DFT (LDA) gives rhombohedral Zr$_{2}$V$_{3}$N$_{5}$ (space group #166) (-0.75% uniaxial strain along [0001]) a DOS near E$_{F}$ (about ±0.2 eV) of 0.716 states/eV per atom.